Calculated properties

Li2NaTaS4 in P-42m, +3% biaxial strain in the (001) plane by LDA → energy difference ΔE with respect to the unstrained lattice 4.749 meV per atom, mean in-plane stress (negative in compression) 0.808 GPa
Rb2ZrClI3Br2 in Cm, +3% uniaxial strain along [001] by HISS → theoretical smallest direct gap 3.383 eV, energy difference ΔE with respect to the unstrained lattice 1.260 meV per atom, axial stress under uniaxial loading (tensile positive) 0.317 GPa
CdZn2Te3 in C2221 by PBEsol (remark: without LO-TO splitting) → highest-frequency Γ mode without LO–TO splitting 186 cm^-1
ordered Sn0.1Ge0.3Si0.6 in #119, uniaxial strain ∥ [110]: -3% by r²SCAN → V/N 22 A^3/atom
CaInSiH in #156, at the lattice parameters of CaInGeH by LDA → theoretical smallest direct gap 1.073 eV
Al5P3As2 in Imm2 by WC → hole eff. mass (directional harmonic avg.) 0.326 m_0
ordered Mg0.8Cd0.2S in #119 by PET-OMAD-S (machine-learned potential) → formation enthalpy -1.3 eV atom⁻¹
Sr2Rh3Zn in #166 by LDA → V/N 18 A^3/atom